First-principles data

- Ti₂Ru₂PtTe in I4̄m2, #119: r2SCAN meta-GGA calculated band gap 0.00 eV
- pilsenite (Bi₄Te₃): r²SCAN+rVV10 calculated band gap 0.00 eV
- NbTc₂Si in P4₂/n, #86: DFT (PBEsol) calculated band gap 0.00 eV
- Mn₇Ni₂Al₇ in Pmmm, #47: r2SCAN meta-GGA calculated band gap 0.00 eV
- orthorhombic perovskite scandium orthoaluminate: HSE06 hybrid DFT calculated band gap 6.61 eV
- Tl₂Ti₂O₅ in C2/m, #12: HSE06 hybrid DFT calculated band gap 3.33 eV
- vanadium(II) sulfide (VS) in Pnma, #62: BEEF-vdW calculated band gap 0.00 eV
- Ti₅C₄Bi in R3̄m, #166: r2SCAN meta-GGA calculated band gap 0.00 eV
- Nd₃NS₃ in Pnma, #62: r2SCAN meta-GGA (remark: 4f levels left out) calculated band gap 1.52 eV
- lanthanum lutetium oxide (LaLuO₃) in Pnma, #62: DD-r²SCANH with spin-orbit coupling calculated band gap 7.23 eV; vs experiment: optical gap 5.6 eV (perovskite)
- SnSi9 in P-1: HSE06 hybrid DFT calculated band gap 1.07 eV
- LaYCoAlO₆ in P2₁, #4: TASK calculated band gap 1.86 eV
- NaLiCN₂ in P4/nmm, #129: r²SCAN+rVV10 calculated band gap 3.58 eV
- MgCuGa₂ in Cmcm, #63: r2SCAN meta-GGA calculated band gap 0.00 eV
- Tl2CaO2 in R-3m: HSE06 hybrid DFT calculated band gap 2.33 eV
- Rb2CdSn2S4 in Iba2: HSE06 hybrid DFT calculated band gap 1.78 eV